DFT results

According to HSE06 on r2SCAN geometries, an O atom (bonded to 1 In, 1 Ga and 1 Zn; 2.65 Å from the defect) at an O vacancy holding two H (charge +2; as one H on metal and a hydroxyl; the missing O was bonded to 1 In, 1 Ga and 2 Zn; nearest metals Ga at 1.9 Å, Zn at 2.1 Å, Zn at 2.5 Å, In at 2.6 Å and Ga at 3.5 Å) in InGaZnO4 quenched into the amorphous state at 3 K ps⁻¹ (remark: such values missed their lab check; a learned potential made the glass; includes a lasting rearrangement of the glass) has a quadrupole coupling C_Q of ¹⁷O of 6.38 MHz.
At the RPBE-D3//r2SCAN+rVV10 level, hexafluoroacetylacetone (enol) adsorbed on amorphous SiO2 with 2.1 OSiMe3 and 2.1 OH per nm² (coverage 0.69 per nm², intact) (remark: not checked against measurements; one small patch, and a learned potential made the glass; the surface is metastable, as it has a lower form) shows an adsorption energy (negative if bound) of -0.43 eV.
According to LAK on r2SCAN geometries, an O atom (neighbours Ga at 1.92 Å (which has 4 O), Ga at 1.94 Å (4 O), In at 2.34 Å (5 O), In at 2.39 Å (6 O); 3.1 Å from the defect) at an O vacancy (charge +1; the missing O was bonded to 1 In, 1 Ga and 1 Zn; nearest metals Ga at 2.0 Å, Zn at 2.0 Å, In at 2.9 Å, Ga at 3.1 Å and Ga at 3.2 Å) in amorphous In-Ga-Zn-O (In:Ga:Zn = 1:2:1) (remark: a learned potential made the glass; this form is never the stable one in HSE06) has a net s spin on the atom (in its PAW sphere) of 0.003 electrons and a net p spin on the atom (in its PAW sphere) of 0.044 electrons.
According to r2SCAN on HSE06 geometries, N on O's site next to Si on In's site in bixbyite In2O3 (Ia-3) (charge +1, spin 1/2, on the In site with 6 O at a mean 2.19 Å, about C1 symmetry, nucleus: In with 1 N at 2.12 Å and 4 O at 2.17 to 2.22 Å, 2.12 Å from the atom with the most spin) (remark: this charge is never the stable one; the sign means little, as η is near 1) has a quadrupole coupling eQVzz/h of ¹¹⁵In of 290 MHz.
At the HSE06 level, molecular N2 trapped interstitially in an amorphous In/Ga/Zn oxide, In:Ga:Zn = 2:1:3 (Fermi energy at the conduction band edge, relative to gaseous N2) (remark: a learned potential made the glass; not checked against measurements; without dispersion) shows a standard deviation over sites beside voids of the formation energy (charge 0) of 0.58 eV.
According to r2SCAN (VASP), Si on Ge's site at the I3 (T2) stacking fault on (0001) in Ge (P63/mmc) (charge 0, relative to its site in the bulk) (remark: not checked against measurements) has a site energy (1.2 Å from the fault's middle, in hexagonal stacking) of 0.007 eV, a site energy (2.1 Å from the fault's middle, in cubic stacking) of -0.010 eV, a site energy (4.5 Å from the fault's middle, in cubic stacking) of -0.010 eV, a site energy (5.3 Å from the fault's middle, in hexagonal stacking) of 0.005 eV and a site energy (11.1 Å from the fault's middle, in hexagonal stacking) of 0.000 eV.
According to r2SCAN, a substrate-free layer, 0.69 nm thick, parallel to the (111) plane of Al (Fm-3m, no. 225) (3 monolayers, 300 K, transport along [10-1]) (remark: not checked against measurements) has a ballistic conductance per width of 10.7 G₀/nm, a ballistic conductance per cross-sectional area of 1.20 ×10¹⁵ S/m², a ratio to the bulk's ballistic conductance per area of 0.871 and a ratio to the bulk's conductivity (at the same constant relaxation time) of 0.721.
At the HSE06 ΔSCF level, an O atom (bonded to 1 H at 0.96 Å and 2 Al at 1.89 to 1.99 Å; bonded to the added H; 2.6 Å into the amorphous Al2O3 from the interface) at interstitial H (charge +1; 1.9 Å into the amorphous Al2O3 from the interface) in a stack of amorphous HfO2 on an amorphous Al2O3 substrate (remark: atoms' shifts narrowly missed their lab check; one small model of the interface) shows a core-level O 1s binding-energy shift (relative to the same atom without the defect) of 2.73 eV.
At the r2SCAN+rVV10 on rev-vdW-DF2 geometries level, an ordered monolayer of the carboxylic acid C19H38O2 (R-COOH → RCOO* + ½ H2, R = octadecyl) on bare (111)-oriented iridium surface (coverage 5.24 molecules nm⁻², 1 per surface cell) (remark: not checked against measurements; a thicker slab probably binds a little more strongly) shows a reaction energy per molecule (from the uncoated surface and the gas, negative if favourable) of -2.18 eV.
According to B3LYP-D4/C-PCM, aqueous Si-N bond rupture in the Si(OSiH3)3-NHSiH3 cluster model of Si oxynitride with H3PO4 as the etching species (3 additional explicit water molecules, 1 M etchant, associative mechanism) (remark: this method missed its lab check; ωB97M-V's Si-N barriers are far below those from measured etch rates) has a Gibbs energy rise at 25 °C (between the two points that set ωB97M-V's barrier) of 60.5 kJ/mol.
According to HSE06+rVV10 on r2SCAN+rVV10 geometries, one Re atom on unsupported monolayer 1H-MoS2 with a 21.8° tilt boundary of pentagon-heptagon pairs, S-S bonded (remark: the same calculation in r2SCAN+rVV10 missed its lab check; a second code binds it more weakly) has a binding energy (at its deepest site, against the free atom, positive if bound) of 8.50 eV.
According to transition-state theory on r2SCAN+rVV10, the reaction Hf(OtBu)4 → C16H35HfO4* + H* (by C-H scission; Hf(OtBu)4 = tetrakis(tert-butoxo)hafnium) at a full inhibitor layer of bis(dimethylamino)dimethylsilane (bound by SiMe2(NMe2)2 → SiC6H17N2* + ½ H2; 1.9 per nm²), less one molecule per cell, on Ru (0001), bare (1.57 nm² slab cell, gas phase at 10 Pa) (remark: not checked against measurements; assumes that the H is carried off; with estimated vibrations) has a log10 of the net rate per site in s⁻¹, ignoring competing reactions (150 °C) of 3.8, a log10 of the net rate per site in s⁻¹, ignoring competing reactions (250 °C) of 2.3 and a log10 of the net rate per site in s⁻¹, ignoring competing reactions (350 °C) of 1.0.
At the r2SCAN+rVV10 level, the etch step SF6(g) → 2 F (each on 1 Si) + SF4 (on 1 Ni), where the SF4 is held only through its F, with no bond from its S to the surface (SF6 breaking its S-F bond) on bare NiSi(010), in the setting Pnma, whose b is the shortest axis (1.13 nm² cell) (remark: not checked against measurements; the surface is metastable, as it has a lower form) shows an adsorption energy before reaction (negative if bound) of -0.26 eV and a reaction energy (from the separated reactants to the product) of -5.11 eV.
At the r2SCAN+rVV10 level, H2 adsorbed on a full inhibitor layer of (dimethylamino)trimethylsilane (bound by SiMe3(NMe2) → SiC5H14N* + ½ H2; 1.8 per nm²) on Pt (111), bare (cell footprint 1.67 nm²) (remark: this method missed its lab check on layers' densities and losses) shows a molecular adsorption energy (negative if bound) of -0.05 eV.
According to HSE06 on r2SCAN+rVV10 geometries, ZrO2 (polar orthorhombic, Pca2_1) co-doped with Al on 6.25% and Ge on 3.12% of cation sites, with charge-compensating vacancies on 1.56% of the O sublattice (zero stress, single Zr29Al2GeO63 SQS, homogeneous polarization switching via Pbcm, O ions crossing the cation planes) (remark: the polar phase is strongly distorted) has a calculated band gap (at the transition state) of 4.83 eV.
At the r2SCAN level, the Ge–N complex (Ge_Si–N_i) in c-Si (net charge -1 e) (remark: such values missed their lab check; one k-point can split like atoms by about 0.3 eV; the frozen core may make Si's shifts 10 to 20% too large) shows an initial-state Si 2p binding-energy shift from the perfect crystal (one atom 3.6 Å from the defect's centre) of -0.56 eV, an initial-state Si 2p binding-energy shift from the perfect crystal (one atom 3.7 Å from the defect's centre, the lower in value of 2 sorts there) of -0.49 eV, an initial-state Si 2p binding-energy shift from the perfect crystal (one atom 3.7 Å from the defect's centre, the higher in value of 2 sorts there) of -0.21 eV, an initial-state Si 2p binding-energy shift from the perfect crystal (one atom 4.4 Å from the defect's centre) of -0.59 eV, an initial-state Si 2p binding-energy shift from the perfect crystal (one atom 4.5 Å from the defect's centre) of -0.26 eV and an initial-state Si 2p binding-energy shift from the perfect crystal (one atom 4.6 Å from the defect's centre) of -0.22 eV.